Calculated properties

r2SCAN+rVV10, without spin-orbit coupling, averaged at 300 K, over all directions gives BiAsTe3 [P2_1/m] an average hole effective mass of 0.54 m₀. r2SCAN+rVV10, without spin-orbit coupling, averaged at 300 K, over all directions predicts that BiAuK2 [Cmcm] has an average hole effective mass of 1.44 m₀. r2SCAN+rVV10, averaged at 300 K predicts that W2LaRbO8 [C2/m] has an average hole effective mass of 5.30 m₀. r2SCAN+rVV10, averaged at 300 K predicts that ZnSiF6 [R-3] has an average hole effective mass of 4.41 m₀. r2SCAN, averaged at 300 K, over all directions gives ZnCd4S5 [P6_3mc] an average hole effective mass of 1.33 m₀. r2SCAN, averaged at 300 K, over all directions predicts that HoKS2 [R-3m] has an average hole effective mass of 0.86 m₀. r2SCAN, without spin-orbit coupling, averaged at 300 K, over all directions gives In4Sc2O9 [P-3c1] an average hole effective mass of 2.06 m₀. r2SCAN+rVV10, without spin-orbit coupling, averaged at 300 K, over all directions gives Sm2C3N6 [C2/m] an average hole effective mass of 1.92 m₀. r2SCAN+rVV10, averaged at 300 K predicts that AlSmSrO4 [I4mm] has an average hole effective mass of 1.35 m₀. r2SCAN, averaged at 300 K, over all directions gives AlGa2InO6 [C2/c] an average hole effective mass of 2.29 m₀. r2SCAN+rVV10, without spin-orbit coupling, averaged at 300 K, over all directions predicts that MgCN2 [R-3m] has an average hole effective mass of 1.56 m₀. r2SCAN+rVV10, without spin-orbit coupling, averaged at 300 K, over all directions gives ZnSrO2 [Pnma] an average hole effective mass of 2.23 m₀. r2SCAN, averaged at 300 K, over all directions gives Ag2SiO3 [P2_12_12_1] an average hole effective mass of 2.69 m₀. r2SCAN+rVV10, averaged at 300 K gives tetragonal VLaO4 an average hole effective mass of 2.16 m₀. r2SCAN+rVV10, averaged at 300 K predicts that Zn2Ta2O7 [C2/m] has an average hole effective mass of 3.29 m₀. r2SCAN, averaged at 300 K, over all directions gives γ-Mg2GeO4 an average hole effective mass of 2.53 m₀.